Computed values

Compound	Space group	Functional	Result
Ir5In2B4	Cm	r²SCAN	Bader volume averaged over Ir sites 17.3 Å³; Bader volume averaged over In sites 15.7 Å³; Bader volume averaged over B sites 7.3 Å³
Sc4AgZn3	P4/mmm	r²SCAN	Bader volume averaged over Sc sites 12.3 Å³; Bader volume averaged over Ag sites 27.4 Å³; Bader volume averaged over Zn sites 24.7 Å³
Mg3PdAu	Cmcm	r²SCAN	Bader volume averaged over Mg sites 6.5 Å³; Bader volume averaged over Pd sites 32.4 Å³; Bader volume averaged over Au sites 35.4 Å³
CrAm2SbO7	Imma	r2SCAN+U	Bader volume averaged over Cr sites 8.2 Å³; Bader volume averaged over Am sites 17.0 Å³; Bader volume averaged over Sb sites 9.1 Å³; Bader volume averaged over O sites 12.6 Å³
Sc14ZrTi	Amm2	r²SCAN	Bader volume averaged over Sc sites 20.5 Å³; Bader volume averaged over Zr sites 46.1 Å³; Bader volume averaged over Ti sites 36.4 Å³
NbO2	C2/m	r²SCAN	Bader volume averaged over Nb sites 10.9 Å³; Bader volume averaged over O sites 14.5 Å³
Li2CeYF8	I-4	r2SCAN+U	Bader volume averaged over Li sites 3.1 Å³; Bader volume averaged over Ce sites 16.7 Å³; Bader volume averaged over Y sites 11.7 Å³; Bader volume averaged over F sites 14.7 Å³
V2W3Mo3	Immm	r²SCAN	Bader volume averaged over V sites 11.3 Å³; Bader volume averaged over W sites 17.2 Å³; Bader volume averaged over Mo sites 15.6 Å³
Cu2Br13	P-1	r2SCAN+rVV10	Bader volume averaged over Cu sites 14.5 Å³; Bader volume averaged over Br sites 32.9 Å³
Pd9Cu2Au	P4/mmm	r²SCAN	Bader volume averaged over Pd sites 15.1 Å³; Bader volume averaged over Cu sites 11.2 Å³; Bader volume averaged over Au sites 17.0 Å³
LuPS4	P-1	r2SCAN+rVV10	Bader volume averaged over Lu sites 13.9 Å³; Bader volume averaged over P sites 9.9 Å³; Bader volume averaged over S sites 28.4 Å³
Cs6H3ClF2	C2/m	r2SCAN+rVV10	Bader volume averaged over Cs sites 39.6 Å³; Bader volume averaged over H sites 20.3 Å³; Bader volume averaged over Cl sites 35.5 Å³; Bader volume averaged over F sites 19.2 Å³
ZnMn3Nb2O9	P3c1	r2SCAN+U	Bader volume averaged over Zn sites 9.5 Å³; Bader volume averaged over Mn sites 9.9 Å³; Bader volume averaged over Nb sites 9.3 Å³; Bader volume averaged over O sites 12.8 Å³
TiAg2	P6/mmm	r²SCAN	Bader volume averaged over Ti sites 12.6 Å³; Bader volume averaged over Ag sites 19.1 Å³
C10H16I2N4S2Zn	P-1	r2SCAN+rVV10	Bader volume averaged over N sites 11.8 Å³; Bader volume averaged over H sites 6.7 Å³; Bader volume averaged over Zn sites 12.7 Å³; Bader volume averaged over C sites 9.8 Å³; Bader volume averaged over S sites 26.8 Å³; Bader volume averaged over I sites 52.5 Å³
BaPt3As	Cmcm	r²SCAN	Bader volume averaged over Ba sites 22.2 Å³; Bader volume averaged over Pt sites 21.2 Å³; Bader volume averaged over As sites 16.2 Å³
CsRb3Se2	Pmc2_1	r2SCAN+rVV10	Bader volume averaged over Cs sites 40.6 Å³; Bader volume averaged over Rb sites 30.6 Å³; Bader volume averaged over Se sites 50.6 Å³
C18H24CuN6O10	P-1	r2SCAN+rVV10	Bader volume averaged over N sites 12.1 Å³; Bader volume averaged over H sites 3.6 Å³; Bader volume averaged over Cu sites 9.4 Å³; Bader volume averaged over C sites 8.9 Å³; Bader volume averaged over O sites 17.1 Å³
K4YU3S8	R-3m	r2SCAN+rVV10	Bader volume averaged over K sites 20.8 Å³; Bader volume averaged over Y sites 14.9 Å³; Bader volume averaged over U sites 21.6 Å³; Bader volume averaged over S sites 32.6 Å³
C7H8N2OS2	P-1	r2SCAN+rVV10	Bader volume averaged over C sites 10.3 Å³; Bader volume averaged over H sites 5.9 Å³; Bader volume averaged over O sites 12.7 Å³; Bader volume averaged over N sites 13.2 Å³; Bader volume averaged over S sites 26.9 Å³
YbIr2Si2	I4/mmm	r²SCAN	Bader volume averaged over Yb sites 14.7 Å³; Bader volume averaged over Ir sites 21.6 Å³; Bader volume averaged over Si sites 11.9 Å³
Sr2HgF6	Immm	r²SCAN	Bader volume averaged over Sr sites 16.2 Å³; Bader volume averaged over Hg sites 17.8 Å³; Bader volume averaged over F sites 14.7 Å³
C9H16ClCuNO8	P-1	r2SCAN+rVV10	Bader volume averaged over N sites 10.7 Å³; Bader volume averaged over H sites 3.8 Å³; Bader volume averaged over Cu sites 10.4 Å³; Bader volume averaged over C sites 9.2 Å³; Bader volume averaged over O sites 16.9 Å³; Bader volume averaged over Cl sites 36.8 Å³
Cd2PoSe	P-4m2	r2SCAN+rVV10	Bader volume averaged over Cd sites 24.3 Å³; Bader volume averaged over Po sites 46.5 Å³; Bader volume averaged over Se sites 36.0 Å³
Sr3Ce2UP6	C2/m	r2SCAN+rVV10	Bader volume averaged over Sr sites 19.4 Å³; Bader volume averaged over Ce sites 20.5 Å³; Bader volume averaged over U sites 20.4 Å³; Bader volume averaged over P sites 32.9 Å³
Ba2ZnN2	I4/mmm	r²SCAN	Bader volume averaged over Ba sites 26.8 Å³; Bader volume averaged over Zn sites 20.7 Å³; Bader volume averaged over N sites 19.1 Å³
ScHf2Sn	Cmcm	r²SCAN	Bader volume averaged over Sc sites 13.6 Å³; Bader volume averaged over Hf sites 20.8 Å³; Bader volume averaged over Sn sites 38.2 Å³
In2Po5	C2/m	r2SCAN+rVV10	Bader volume averaged over In sites 25.2 Å³; Bader volume averaged over Po sites 41.9 Å³
C8H2I3NO4Pb	P3_1	r2SCAN+rVV10	Bader volume averaged over Pb sites 23.7 Å³; Bader volume averaged over C sites 8.6 Å³; Bader volume averaged over O sites 16.3 Å³; Bader volume averaged over N sites 14.8 Å³; Bader volume averaged over H sites 3.0 Å³; Bader volume averaged over I sites 41.8 Å³
RbTl2GaF6	P2_1/c	r²SCAN	Bader volume averaged over Rb sites 24.8 Å³; Bader volume averaged over Tl sites 30.5 Å³; Bader volume averaged over Ga sites 6.5 Å³; Bader volume averaged over F sites 15.0 Å³
C12H14Cl2N2OSZn	P-1	r2SCAN+rVV10	Bader volume averaged over Cl sites 33.4 Å³
CaSn5Se6	C2/m	r2SCAN+rVV10	Bader volume averaged over Ca sites 14.1 Å³; Bader volume averaged over Sn sites 23.7 Å³; Bader volume averaged over Se sites 31.7 Å³